1. (131)-oriented YNiSi3 surface (Cmmm, no. 65): r²SCAN r2SCAN molecular adsorption energy of H2 -0.46 eV
2. PtSc2S4 (P-1): r²SCAN density 4.77 g/cm³, cohesive energy (E_coh) 5.21 eV per atom